Relaxed structures from a DFT study of these cases:
- a Ge dangling bond (backed by two Si and one Ge) with P in place of the Ge near the interface of SiO2 on relaxed Si0.5Ge0.5(001)
- a Ge dangling bond (backed by two Si and one Ge) near the interface of SiO2 on relaxed Si0.5Ge0.5(001)

They can include metastable forms and reference structures, such as a clean host or a free molecule. Learned potentials proposed many of the starting structures, and made any amorphous part.

A periodic cell (Ge46H3O72PSi89, charge -2), relaxed in r2SCAN:
211
Lattice="11.1006 0 0 0 11.1006 0 0.0499 0.6202 30.3851" pbc="T T T"
O 10.572 5.397 0.244
O 10.968 0.396 0.322
O 5.35 9.202 0.423
O 3.52 10.999 0.411
P 1.803 7.431 0.496
Ge 6.633 1.183 0.559
Si 4.667 4.829 0.721
Si 0.962 1.506 0.842
Si 6.591 6.329 0.781
Si 9.939 10.307 0.804
Si 9.509 4.403 0.968
Si 5.814 8.321 1.738
Si 2.718 0.333 1.818
Si 2.767 5.8 1.825
Ge 5.598 2.97 1.937
Ge 0.136 8.542 1.884
Si 8.23 0.157 2.06
Ge 10.935 2.997 2.189
Si 8.181 5.657 2.339
Ge 4.19 7.179 3.226
Ge 4.116 1.598 3.303
Si 1.436 4.4 3.3
Ge 9.729 7.181 3.347
Si 6.971 9.742 3.312
Si 1.549 9.888 3.279
Ge 9.567 1.531 3.522
Si 6.927 4.172 3.568
Ge 5.527 11.184 4.646
Si 2.765 3.012 4.692
Ge 0.02 5.72 4.724
Ge 5.481 5.668 4.725
Si 2.846 8.544 4.693
Ge 0.032 11.178 4.694
Si 8.367 8.523 4.761
Si 8.301 2.92 4.939
Ge 1.422 1.56 6.078
Si 4.083 4.335 6.141
Ge 1.455 7.135 6.097
Ge 6.977 7.072 6.096
Si 4.143 9.887 6.112
Si 9.713 9.871 6.146
Ge 6.916 1.458 6.173
Si 9.713 4.351 6.159
Ge 0.025 2.975 7.497
Ge 5.525 2.963 7.5
Si 2.751 5.692 7.498
Si 8.328 5.679 7.504
Ge 0.027 8.522 7.516
Ge 5.57 8.537 7.473
Si 2.778 11.236 7.471
Si 8.34 11.206 7.517
Ge 4.112 1.547 8.897
Ge 9.692 1.553 8.882
Si 1.425 4.329 8.895
Si 6.979 4.313 8.885
Ge 4.134 7.111 8.861
Ge 9.679 7.098 8.894
Si 1.443 9.889 8.896
Si 6.977 9.872 8.893
Ge 5.548 5.681 10.239
Si 2.781 2.992 10.263
Si 8.345 2.969 10.254
Ge 11.092 5.658 10.267
Si 2.798 8.522 10.261
Si 8.314 8.522 10.256
Ge 0.025 11.245 10.275
Ge 5.575 11.242 10.264
Si 4.133 4.34 11.644
Ge 1.432 7.07 11.641
Ge 6.958 7.101 11.648
Si 4.164 9.877 11.639
Si 9.675 9.875 11.617
Ge 1.451 1.586 11.676
Ge 7.002 1.575 11.67
Si 9.68 4.306 11.668
Ge 5.599 3.062 13.024
Si 8.31 5.673 13.001
Ge 11.063 8.485 12.958
Si 2.838 11.249 12.999
Si 8.364 11.233 13.025
Ge 0.029 3.007 13.082
Si 2.766 5.636 13.052
Ge 5.54 8.517 13.059
Si 1.384 9.876 14.246
Ge 4.252 1.585 14.391
Ge 9.702 1.571 14.441
Ge 9.695 7.018 14.395
Ge 4.065 7.089 14.438
Si 7.025 9.856 14.401
Si 1.447 4.319 14.542
Si 6.939 4.456 14.481
Si 2.614 8.518 15.706
Si 8.314 3.037 15.762
Si 8.387 8.486 15.766
Ge 0.083 11.215 15.75
Ge 5.722 11.261 15.798
Si 2.812 2.865 15.863
Ge 0.051 5.756 15.935
Ge 5.525 5.846 15.925
Ge 3.751 10.253 16.831
Si 2.011 0.841 16.953
Si 10.197 9.423 16.962
Si 7.15 1.58 17.145
Si 0.832 7.759 17.092
Si 4.232 4.249 17.172
Si 6.945 7.34 17.248
Ge 9.808 4.162 17.274
H 10.786 3.095 17.789
O 8.384 0.978 18.097
O 7.635 6.244 18.234
O 3.32 5.077 18.321
O 6.363 8.475 18.316
H 3.923 9.861 18.295
Si 5.485 2.639 18.367
O 9.815 9.887 18.516
O 1.84 0.725 18.629
O 4.361 1.51 18.794
O 1.058 7.628 18.753
Si 8.791 5.447 19.022
Si 8.914 11.036 19.206
O 0.892 5.121 19.425
Si 2.925 1.522 19.53
Si 2.394 4.564 19.542
O 2.289 2.986 19.596
O 9.847 6.551 19.608
O 6.042 3.189 19.798
Si 0.349 6.603 19.783
Si 6.54 9.127 19.784
O 7.583 10.356 19.843
O 8.079 4.76 20.323
O 5.099 9.664 20.342
O 9.808 0.698 20.354
Si 6.628 4.26 20.83
O 7.057 8.022 20.875
O 3.18 1.024 21.037
O 2.979 5.011 20.977
O 5.562 5.473 20.956
O 3.831 7.467 21.026
O 0.734 6.915 21.322
Si 4.139 5.961 21.527
Si 4.276 8.933 21.538
Si 10.402 11.422 21.819
O 2.976 9.748 22.025
O 10.013 9.867 22.005
O 0.905 11.505 22.051
O 6.793 3.505 22.242
Si 2.499 11.291 22.228
Si 6.819 8.04 22.479
O 5.353 8.701 22.755
Si 0.433 6.699 22.887
O 9.703 1.235 22.958
O 4.09 5.896 23.141
O 6.949 6.543 23.054
O 7.921 8.926 23.239
O 10.994 5.236 23.336
O 10.278 7.621 23.269
Si 9.523 9.021 23.275
O 3.041 0.657 23.68
O 1.777 7.023 23.737
Si 6.449 3.116 23.763
O 5.096 2.255 23.884
Si 9.203 1.898 24.348
O 7.621 2.163 24.304
Si 3.122 6.359 24.357
Si 7.119 5.921 24.542
O 9.968 3.279 24.603
O 6.343 4.497 24.614
O 9.902 9.704 24.648
Si 4.004 1.423 24.737
Si 10.122 4.872 24.66
O 8.689 5.621 24.749
O 2.781 5.061 25.242
O 3.895 7.44 25.273
O 3.1 2.486 25.542
O 9.469 0.952 25.625
O 6.501 7.006 25.586
O 4.706 11.54 25.829
Si 10.144 10.621 25.911
O 10.934 5.293 25.99
O 0.643 10.77 26.071
Si 3.187 3.909 26.291
Si 5.144 7.591 26.303
O 5.215 9.146 26.753
O 4.64 4.155 26.946
Si 4.494 10.56 27.125
O 9.521 9.908 27.221
O 2.898 10.383 27.314
O 2.183 3.909 27.529
Si 1.426 10.993 27.471
Si 10.687 5.199 27.588
O 4.915 6.685 27.619
O 1.35 1.462 27.784
O 9.179 5.707 27.9
O 10.838 3.648 28.092
Si 5.191 5.154 28.096
O 6.766 4.799 28.186
O 0.675 6.159 28.327
Si 1.189 2.954 28.351
O 5.041 11.157 28.538
O 0.627 10.182 28.613
Si 10.194 9.636 28.671
Si 7.999 5.474 28.984
O 10.291 8.099 29.096
O 4.47 4.964 29.524
H 7.397 2.314 29.697
O 7.422 6.843 29.667
Si 0.294 7.035 29.663
O 9.318 10.414 29.774
O 1.57 2.938 29.908
O 8.576 4.474 30.135
Si 5.051 11.28 30.192

A periodic cell (Ge46H3O72PSi89, charge -1, net moment 1 μB), relaxed in r2SCAN:
211
Lattice="11.1006 0 0 0 11.1006 0 0.0499 0.6202 30.3851" pbc="T T T"
O 10.584 5.397 0.247
O 10.975 0.397 0.321
O 5.36 9.207 0.42
O 3.528 10.998 0.415
Ge 6.637 1.187 0.544
P 1.801 7.434 0.485
Si 4.668 4.828 0.704
Si 0.967 1.51 0.833
Si 6.595 6.33 0.769
Si 9.944 10.306 0.784
Si 9.512 4.405 0.957
Si 5.821 8.323 1.73
Si 2.719 0.335 1.813
Si 2.767 5.807 1.823
Ge 5.599 2.966 1.93
Ge 0.143 8.536 1.876
Si 8.236 0.159 2.052
Ge 10.937 2.999 2.18
Si 8.183 5.656 2.33
Ge 4.196 7.183 3.218
Ge 4.119 1.598 3.297
Si 1.433 4.401 3.295
Ge 9.732 7.179 3.337
Si 6.972 9.747 3.306
Si 1.547 9.889 3.275
Ge 9.572 1.534 3.511
Si 6.927 4.173 3.559
Ge 5.529 11.189 4.646
Si 2.77 3.011 4.69
Ge 0.021 5.722 4.722
Ge 5.485 5.674 4.724
Si 2.849 8.539 4.693
Ge 0.033 11.185 4.695
Si 8.37 8.526 4.754
Si 8.304 2.919 4.936
Ge 1.425 1.562 6.075
Si 4.091 4.336 6.138
Ge 1.454 7.135 6.095
Ge 6.981 7.077 6.09
Si 4.15 9.886 6.111
Si 9.717 9.872 6.142
Ge 6.918 1.461 6.17
Si 9.718 4.351 6.155
Ge 0.029 2.971 7.499
Ge 5.528 2.961 7.503
Si 2.755 5.695 7.502
Si 8.33 5.684 7.505
Ge 0.029 8.521 7.517
Ge 5.575 8.532 7.475
Si 2.782 11.241 7.474
Si 8.342 11.207 7.52
Ge 4.118 1.548 8.899
Ge 9.7 1.55 8.883
Si 1.424 4.329 8.897
Si 6.978 4.314 8.885
Ge 4.141 7.111 8.863
Ge 9.683 7.1 8.895
Si 1.443 9.89 8.897
Si 6.979 9.87 8.895
Ge 5.551 5.685 10.248
Si 2.783 2.986 10.269
Si 8.35 2.965 10.258
Ge 11.092 5.661 10.271
Si 2.8 8.518 10.266
Si 8.317 8.519 10.263
Ge 0.028 11.246 10.284
Ge 5.576 11.244 10.271
Si 4.138 4.339 11.649
Ge 1.431 7.07 11.644
Si 4.167 9.875 11.647
Si 9.678 9.874 11.624
Ge 1.449 1.588 11.685
Ge 7.003 1.576 11.673
Si 9.687 4.305 11.672
Ge 6.958 7.104 11.657
Ge 5.597 3.053 13.033
Si 8.314 5.674 13.011
Ge 11.065 8.482 12.969
Si 8.365 11.236 13.035
Si 2.841 11.252 13.013
Ge 0.027 3.004 13.094
Si 2.767 5.64 13.059
Ge 5.539 8.512 13.07
Si 1.385 9.875 14.256
Ge 4.256 1.58 14.402
Ge 9.699 7.015 14.403
Ge 4.068 7.086 14.447
Si 7.027 9.853 14.408
Ge 9.702 1.57 14.453
Si 1.445 4.319 14.548
Si 6.94 4.451 14.484
Si 2.617 8.514 15.714
Si 8.316 3.036 15.773
Si 8.387 8.481 15.773
Ge 0.08 11.213 15.76
Ge 5.72 11.254 15.808
Si 2.813 2.859 15.867
Ge 0.051 5.752 15.948
Ge 5.527 5.843 15.933
Ge 3.751 10.248 16.842
Si 2.011 0.837 16.96
Si 10.194 9.421 16.971
Si 0.833 7.758 17.1
Si 7.149 1.579 17.154
Si 4.231 4.247 17.182
Ge 9.808 4.16 17.291
Si 6.946 7.337 17.26
H 10.79 3.087 17.784
O 8.388 0.967 18.085
O 7.637 6.233 18.231
O 3.312 5.081 18.314
O 6.363 8.473 18.319
H 3.926 9.858 18.304
Si 5.484 2.635 18.381
O 9.811 9.88 18.521
O 1.839 0.723 18.63
O 4.357 1.508 18.799
O 1.059 7.633 18.756
Si 8.792 5.449 19.036
Si 8.911 11.034 19.211
O 0.889 5.126 19.418
Si 2.919 1.524 19.536
Si 2.39 4.567 19.541
O 2.285 2.989 19.578
O 9.847 6.559 19.605
O 6.051 3.191 19.8
Si 0.35 6.607 19.788
Si 6.535 9.129 19.789
O 7.573 10.362 19.837
O 9.805 0.702 20.349
O 8.08 4.764 20.333
O 5.092 9.663 20.339
Si 6.627 4.263 20.84
O 7.058 8.027 20.878
O 3.168 1.032 21.044
O 2.979 5.009 20.972
O 5.559 5.475 20.952
O 3.826 7.467 21.022
O 0.739 6.914 21.323
Si 4.136 5.963 21.526
Si 4.27 8.933 21.538
Si 10.393 11.42 21.818
O 2.969 9.749 22.019
O 9.998 9.865 21.991
O 0.895 11.502 22.053
O 6.788 3.506 22.248
Si 2.489 11.29 22.232
Si 6.816 8.043 22.484
O 5.347 8.703 22.753
Si 0.43 6.699 22.889
O 9.688 1.231 22.953
O 4.085 5.897 23.139
O 6.943 6.544 23.053
O 7.917 8.928 23.247
O 10.993 5.234 23.331
O 10.27 7.617 23.257
Si 9.52 9.021 23.268
O 3.033 0.653 23.682
O 1.772 7.026 23.74
Si 6.441 3.117 23.769
O 5.086 2.259 23.886
Si 9.193 1.895 24.345
O 7.612 2.162 24.31
Si 3.118 6.361 24.356
Si 7.117 5.921 24.541
O 9.963 3.275 24.596
O 6.338 4.5 24.618
O 9.923 9.706 24.632
Si 3.996 1.423 24.736
Si 10.119 4.867 24.652
O 8.687 5.619 24.745
O 2.78 5.063 25.24
O 3.895 7.441 25.271
O 3.09 2.483 25.543
O 9.465 0.948 25.621
O 6.503 7.008 25.587
O 4.7 11.541 25.828
Si 10.148 10.621 25.899
O 10.933 5.285 25.983
O 0.646 10.777 26.073
Si 3.183 3.908 26.284
Si 5.144 7.593 26.298
O 5.215 9.146 26.755
O 4.637 4.149 26.941
Si 4.493 10.56 27.12
O 9.522 9.898 27.206
O 2.898 10.383 27.325
O 2.181 3.913 27.527
Si 1.426 10.993 27.473
Si 10.687 5.197 27.577
O 4.915 6.685 27.615
O 1.349 1.459 27.8
O 9.18 5.709 27.895
O 10.838 3.652 28.098
Si 5.189 5.153 28.082
O 6.763 4.796 28.186
Si 1.189 2.957 28.349
O 0.671 6.164 28.317
O 5.044 11.16 28.535
O 0.624 10.175 28.611
Si 10.19 9.634 28.656
Si 7.998 5.474 28.972
O 10.28 8.101 29.105
O 4.468 4.965 29.516
Si 0.288 7.035 29.649
H 7.406 2.325 29.689
O 7.423 6.844 29.66
O 9.316 10.419 29.76
O 1.574 2.948 29.909
O 8.576 4.479 30.13
Si 5.054 11.282 30.182

A periodic cell (Ge46H3O72PSi89), relaxed in r2SCAN:
211
Lattice="11.1006 0 0 0 11.1006 0 0.0499 0.6202 30.3851" pbc="T T T"
O 10.985 0.395 0.315
O 10.601 5.397 0.25
O 5.373 9.208 0.413
O 3.54 10.994 0.415
Ge 6.647 1.185 0.526
P 1.808 7.433 0.472
Si 4.675 4.824 0.685
Si 0.976 1.51 0.82
Si 6.606 6.328 0.752
Si 9.954 10.301 0.762
Si 9.523 4.403 0.943
Si 5.834 8.32 1.716
Si 2.725 0.334 1.802
Si 2.772 5.807 1.813
Ge 5.609 2.96 1.915
Ge 0.155 8.529 1.86
Si 8.246 0.156 2.038
Ge 10.946 2.996 2.168
Si 8.191 5.652 2.317
Ge 4.206 7.181 3.204
Ge 4.129 1.595 3.284
Si 1.438 4.397 3.285
Ge 9.741 7.175 3.321
Si 6.979 9.746 3.294
Si 1.548 9.886 3.265
Ge 9.582 1.532 3.494
Si 6.932 4.17 3.545
Ge 5.537 11.189 4.638
Si 2.78 3.004 4.684
Ge 0.028 5.721 4.711
Ge 5.494 5.676 4.717
Si 2.856 8.531 4.687
Si 8.379 8.524 4.744
Ge 0.04 11.188 4.69
Si 8.314 2.915 4.927
Ge 1.433 1.559 6.068
Si 4.107 4.333 6.13
Si 9.731 4.347 6.146
Ge 1.458 7.129 6.086
Ge 6.989 7.076 6.08
Si 4.163 9.881 6.103
Si 9.728 9.869 6.133
Ge 6.924 1.46 6.161
Ge 0.04 2.963 7.498
Ge 5.538 2.953 7.504
Si 2.764 5.696 7.503
Si 8.339 5.686 7.504
Ge 0.039 8.515 7.515
Ge 5.587 8.522 7.475
Si 2.792 11.242 7.476
Si 8.349 11.206 7.52
Ge 4.131 1.544 8.9
Ge 9.713 1.544 8.882
Si 1.428 4.327 8.896
Si 6.983 4.312 8.884
Ge 4.155 7.105 8.863
Ge 9.696 7.097 8.893
Si 1.448 9.888 8.896
Si 6.985 9.865 8.895
Si 2.792 2.976 10.277
Si 8.36 2.957 10.263
Ge 5.561 5.686 10.258
Ge 11.1 5.662 10.278
Si 2.809 8.509 10.272
Si 8.325 8.511 10.271
Ge 0.035 11.245 10.293
Ge 5.583 11.244 10.281
Si 9.688 9.869 11.632
Ge 1.452 1.587 11.695
Ge 7.01 1.575 11.68
Si 4.151 4.333 11.655
Si 9.699 4.301 11.677
Ge 1.438 7.068 11.651
Ge 6.964 7.104 11.667
Si 4.176 9.87 11.654
Ge 5.604 3.043 13.047
Si 8.324 5.673 13.022
Ge 11.074 8.476 12.983
Si 8.374 11.236 13.048
Si 2.85 11.252 13.026
Ge 0.032 2.998 13.108
Si 2.776 5.64 13.07
Ge 5.545 8.506 13.084
Si 1.394 9.873 14.267
Ge 4.265 1.572 14.415
Ge 9.71 7.008 14.414
Si 7.034 9.849 14.417
Ge 9.709 1.567 14.467
Si 6.948 4.447 14.491
Ge 4.077 7.08 14.46
Si 1.452 4.318 14.558
Si 2.627 8.509 15.725
Si 8.325 3.034 15.785
Si 8.394 8.475 15.78
Ge 0.086 11.208 15.772
Ge 5.727 11.248 15.82
Si 2.822 2.853 15.875
Ge 5.535 5.837 15.944
Ge 0.058 5.746 15.963
Ge 3.759 10.242 16.853
Si 2.018 0.833 16.969
Si 10.199 9.416 16.982
Si 0.841 7.756 17.109
Si 7.156 1.576 17.164
Si 4.239 4.243 17.194
Ge 9.817 4.155 17.308
Si 6.954 7.332 17.271
H 10.802 3.078 17.782
O 8.401 0.957 18.075
O 7.648 6.221 18.227
O 3.314 5.084 18.308
O 6.372 8.469 18.322
H 3.939 9.853 18.313
Si 5.49 2.63 18.396
O 9.814 9.873 18.526
O 1.847 0.717 18.634
O 4.362 1.503 18.804
O 1.068 7.635 18.759
Si 8.801 5.45 19.05
Si 8.916 11.032 19.215
O 0.894 5.129 19.411
Si 2.923 1.524 19.544
Si 2.394 4.569 19.54
O 2.29 2.99 19.559
O 9.856 6.565 19.602
O 6.068 3.189 19.804
Si 0.359 6.609 19.794
Si 6.54 9.129 19.796
O 7.571 10.368 19.83
O 9.81 0.705 20.344
O 8.088 4.766 20.343
O 5.094 9.66 20.335
Si 6.634 4.264 20.85
O 5.564 5.472 20.948
O 7.068 8.031 20.882
O 2.987 5.005 20.968
O 3.832 7.465 21.019
O 3.166 1.038 21.05
O 0.752 6.914 21.324
Si 4.142 5.962 21.526
Si 4.272 8.931 21.538
Si 10.392 11.416 21.817
O 2.971 9.749 22.012
O 9.99 9.861 21.976
O 0.893 11.494 22.053
Si 2.487 11.286 22.235
O 6.794 3.505 22.255
Si 6.82 8.044 22.489
O 5.351 8.703 22.752
O 9.682 1.225 22.949
Si 0.436 6.698 22.89
O 4.088 5.896 23.137
O 6.945 6.542 23.052
O 10.27 7.613 23.246
O 11.001 5.231 23.324
O 7.921 8.926 23.256
Si 9.525 9.018 23.26
O 3.033 0.647 23.684
O 1.776 7.028 23.743
Si 6.443 3.114 23.776
O 5.084 2.261 23.886
Si 9.192 1.89 24.342
O 7.611 2.155 24.316
Si 3.122 6.362 24.355
Si 7.124 5.919 24.539
O 9.964 3.27 24.587
O 6.343 4.499 24.621
Si 10.123 4.861 24.642
O 9.951 9.711 24.615
Si 3.996 1.42 24.733
O 8.695 5.618 24.741
O 2.784 5.061 25.237
O 3.902 7.439 25.27
O 3.087 2.476 25.543
O 9.471 0.944 25.619
O 6.513 7.006 25.588
O 4.702 11.538 25.825
Si 10.16 10.62 25.887
O 10.941 5.274 25.974
O 0.656 10.783 26.073
Si 3.186 3.904 26.276
Si 5.153 7.591 26.293
O 5.223 9.143 26.756
O 4.642 4.142 26.934
Si 4.5 10.556 27.113
O 9.532 9.886 27.189
O 2.907 10.377 27.333
O 2.188 3.913 27.524
Si 1.435 10.989 27.473
Si 10.695 5.189 27.565
O 4.923 6.682 27.613
O 1.361 1.452 27.816
O 9.189 5.706 27.888
O 10.845 3.648 28.098
Si 5.194 5.148 28.068
O 6.768 4.788 28.184
Si 1.199 2.956 28.343
O 0.675 6.161 28.308
O 5.054 11.161 28.529
Si 10.194 9.627 28.639
O 0.629 10.165 28.609
Si 8.006 5.47 28.958
O 10.279 8.098 29.108
O 4.472 4.961 29.506
Si 0.29 7.03 29.634
H 7.421 2.332 29.68
O 7.434 6.841 29.651
O 9.321 10.418 29.745
O 1.584 2.957 29.907
O 8.584 4.479 30.123
Si 5.061 11.279 30.168

A periodic cell (Ge46H3O72PSi89, charge +2), relaxed in r2SCAN:
211
Lattice="11.1006 0 0 0 11.1006 0 0.0499 0.6202 30.3851" pbc="T T T"
O 10.987 0.391 0.335
O 10.621 5.389 0.256
O 5.365 9.196 0.411
O 3.537 10.986 0.422
Ge 6.641 1.17 0.5
P 1.804 7.433 0.451
Si 4.668 4.811 0.666
Si 6.611 6.313 0.737
Si 9.947 10.296 0.743
Si 0.972 1.516 0.812
Si 9.529 4.396 0.912
Si 5.832 8.317 1.709
Si 2.732 0.329 1.802
Si 2.76 5.805 1.792
Ge 0.156 8.519 1.84
Ge 5.609 2.95 1.897
Si 8.236 0.158 2.025
Ge 10.934 2.997 2.181
Si 8.201 5.646 2.31
Ge 4.189 7.18 3.181
Si 1.535 9.882 3.242
Ge 4.132 1.601 3.273
Si 1.436 4.396 3.267
Ge 9.743 7.172 3.3
Si 6.982 9.743 3.279
Ge 9.568 1.529 3.481
Si 6.93 4.166 3.518
Ge 5.539 11.188 4.638
Si 2.777 3.005 4.684
Ge 0.026 5.722 4.711
Ge 5.484 5.69 4.703
Si 2.852 8.531 4.684
Si 8.371 8.518 4.743
Ge 0.042 11.183 4.689
Si 8.301 2.919 4.932
Ge 1.431 1.556 6.057
Si 4.111 4.334 6.112
Si 9.729 4.346 6.131
Ge 1.46 7.128 6.071
Ge 6.985 7.07 6.067
Si 4.161 9.879 6.087
Si 9.726 9.864 6.119
Ge 6.922 1.455 6.155
Ge 0.038 2.959 7.506
Ge 5.529 2.956 7.514
Si 2.771 5.699 7.513
Si 8.334 5.687 7.514
Ge 0.036 8.511 7.523
Ge 5.582 8.516 7.486
Si 2.792 11.24 7.485
Si 8.351 11.199 7.531
Ge 4.132 1.538 8.901
Ge 9.713 1.542 8.879
Si 1.432 4.323 8.888
Si 6.981 4.309 8.88
Ge 4.157 7.102 8.865
Ge 9.698 7.093 8.89
Si 1.45 9.881 8.891
Si 6.983 9.858 8.892
Si 2.789 2.972 10.296
Si 8.358 2.953 10.282
Ge 5.562 5.683 10.285
Ge 11.105 5.66 10.296
Si 2.805 8.505 10.295
Si 8.322 8.505 10.291
Ge 0.037 11.243 10.309
Ge 5.584 11.239 10.302
Si 9.691 9.864 11.636
Ge 1.451 1.579 11.705
Ge 7.009 1.57 11.691
Si 4.149 4.327 11.666
Si 9.702 4.297 11.683
Ge 1.441 7.061 11.662
Ge 6.966 7.1 11.68
Si 4.178 9.862 11.662
Si 8.327 5.668 13.046
Ge 11.071 8.469 13.011
Si 2.852 11.247 13.047
Ge 0.029 2.991 13.134
Ge 5.603 3.035 13.075
Si 2.775 5.634 13.098
Ge 5.541 8.499 13.112
Si 8.377 11.231 13.071
Si 1.399 9.864 14.28
Ge 4.263 1.559 14.432
Ge 9.711 6.999 14.436
Si 7.039 9.84 14.43
Ge 9.712 1.557 14.49
Si 6.95 4.442 14.511
Ge 4.075 7.074 14.482
Si 1.45 4.311 14.58
Si 2.626 8.504 15.748
Si 8.329 3.033 15.81
Si 8.391 8.465 15.802
Ge 0.088 11.194 15.793
Ge 5.725 11.237 15.84
Si 2.824 2.841 15.894
Ge 0.052 5.734 15.995
Ge 5.535 5.828 15.968
Ge 3.761 10.233 16.878
Si 2.02 0.821 16.991
Si 10.193 9.407 17.006
Si 0.838 7.751 17.132
Si 7.156 1.569 17.18
Si 4.233 4.237 17.214
Ge 9.817 4.143 17.348
Si 6.949 7.327 17.298
H 10.805 3.059 17.795
O 8.407 0.946 18.066
O 7.646 6.199 18.225
O 3.297 5.088 18.3
O 6.368 8.463 18.334
H 3.948 9.839 18.333
Si 5.484 2.618 18.421
O 9.802 9.864 18.539
O 1.843 0.705 18.645
O 4.353 1.495 18.819
O 1.069 7.636 18.771
Si 8.794 5.452 19.08
Si 8.907 11.029 19.23
O 0.881 5.131 19.402
O 2.28 2.989 19.53
Si 2.38 4.569 19.54
Si 2.91 1.523 19.562
O 9.851 6.575 19.598
O 6.087 3.186 19.806
Si 0.354 6.609 19.809
Si 6.527 9.13 19.814
O 7.55 10.376 19.823
O 9.8 0.706 20.346
O 5.077 9.655 20.336
O 8.084 4.773 20.368
Si 6.627 4.264 20.869
O 5.55 5.466 20.943
O 7.065 8.039 20.896
O 2.979 4.997 20.963
O 3.82 7.46 21.019
O 3.141 1.049 21.069
O 0.751 6.905 21.332
Si 4.13 5.958 21.528
Si 4.255 8.926 21.544
Si 10.37 11.407 21.826
O 2.951 9.746 22.006
O 9.959 9.852 21.965
O 0.87 11.484 22.06
Si 2.463 11.279 22.245
O 6.774 3.5 22.267
Si 6.807 8.046 22.506
O 5.335 8.704 22.756
Si 0.421 6.688 22.898
O 9.65 1.211 22.951
O 4.071 5.887 23.137
O 6.925 6.539 23.056
O 10.25 7.6 23.236
O 10.985 5.217 23.317
O 7.908 8.921 23.28
Si 9.513 9.01 23.259
O 3.01 0.633 23.694
Si 6.419 3.109 23.789
O 1.757 7.018 23.754
O 5.053 2.267 23.895
Si 9.161 1.877 24.344
O 7.58 2.143 24.327
Si 3.107 6.351 24.356
Si 7.112 5.912 24.541
O 9.939 3.255 24.584
O 6.326 4.496 24.632
Si 10.104 4.845 24.63
O 9.977 9.705 24.602
Si 3.973 1.411 24.736
O 8.683 5.611 24.742
O 2.773 5.048 25.237
O 3.89 7.426 25.273
O 9.443 0.929 25.62
O 3.058 2.454 25.561
O 6.505 6.998 25.597
O 4.686 11.527 25.823
Si 10.152 10.615 25.877
O 10.933 5.253 25.962
O 0.643 10.802 26.088
Si 3.17 3.889 26.271
Si 5.142 7.581 26.29
O 5.209 9.13 26.765
O 4.628 4.12 26.933
Si 4.484 10.543 27.101
O 9.524 9.866 27.178
O 2.895 10.37 27.351
O 2.178 3.912 27.53
Si 10.688 5.18 27.546
Si 1.425 10.985 27.484
O 4.912 6.672 27.616
O 1.355 1.441 27.867
O 9.184 5.705 27.882
O 10.835 3.649 28.114
Si 5.179 5.136 28.051
O 6.753 4.774 28.189
Si 1.19 2.958 28.345
O 0.662 6.164 28.29
O 5.045 11.151 28.524
Si 10.181 9.617 28.624
O 0.617 10.149 28.617
Si 7.996 5.464 28.935
O 10.253 8.095 29.13
O 4.46 4.949 29.5
O 7.43 6.835 29.645
Si 0.277 7.026 29.61
H 7.422 2.337 29.67
O 9.311 10.419 29.736
O 1.571 2.979 29.921
O 8.577 4.481 30.115
Si 5.051 11.263 30.148
